First-principles data

crystal	symmetry	case	functional	remark	result
orthorhombic Zr2WMoS8	Pmm2, no. 25	neutral vacant sulfur site (next to 2 Mo and 1 Zr), simulation box of 24 atoms	HSE06+D3(BJ)	-	density of states within about 0.4 eV of the Fermi level 0.287 states/eV per atom
monoclinic Zr3Ti5PN7	C2, no. 5	two widely spaced dopants	PET-OMAD-S (machine-learned potential)	-	interaction energy of the pair (negative for attraction) -0.263 eV
trigonal TiPt3Se8	P-3m1, no. 164	-	r2SCAN+D3(BJ)	doubtful: the average over energy may be far from the value at the Fermi level itself, and can even change the other way	density of states within about 0.4 eV of the Fermi level 0.225 states/eV per atom
tetragonal Y4TaN5	I4, no. 79	oxygen-on-nitrogen substitution (6-fold site), 1 out of 20	r2SCAN meta-GGA	-	density of states within about 0.4 eV of the Fermi level 0.229 states/eV per atom
Pt2Ni	I4/mmm	(100) surface, 6.8 Å film	HSE06 hybrid DFT	-	work function 4.66 eV
β-ZrSi	Cmcm	Au substituting for Si, 1 in 12	r2SCAN meta-GGA	-	lattice constant a 3.791 Å; lattice constant b 10.01 Å; lattice constant c 3.785 Å; mean distance from the doped site to its 9 nearest neighbours 2.780 Å; change in volume per atom 1.922 %
tetragonal MgTi2Pt2CuZn2	P-4m2, no. 115	neutral vacant platinum site (8-fold site), simulation box of 32 atoms	r2SCAN+SOC	-	density of states within about 0.4 eV of the Fermi level 0.545 states/eV per atom
tetragonal MgBeSe2	I-42d, no. 122	(110) face, 8.0 Å thin film	r2SCAN meta-GGA	-	surface energy 0.51 J/m²
trigonal ZrNb3V8	P3m1, no. 156	neutral vacant niobium site (next to 3 Nb, 12 V and 1 Zr), simulation box of 36 atoms	HSE06 hybrid DFT	-	density of states within about 0.4 eV of the Fermi level 0.852 states/eV per atom
cubic Sc4HfZr3Ir4Co4	P-43m, no. 215	-	DFT (PBEsol)	-	density of states within about 0.4 eV of the Fermi level 0.664 states/eV per atom; spin polarisation near the Fermi level 1.45 %; largest spin moment on one atom 0.973 μB; energy of mixing from ScHfIrCo and ScZrIrCo in the F-43m structure 1.090 meV/atom
monoclinic AgSbS2	P2/c, no. 13	(001) face, 10.8 Å thin film	r2SCAN meta-GGA	-	ionization potential 5.58 eV
orthorhombic Ta5Ru	Cmmm, no. 65	(010) face, 20.5 Å thin film	DFT (PBEsol)	-	surface energy 2.91 J/m²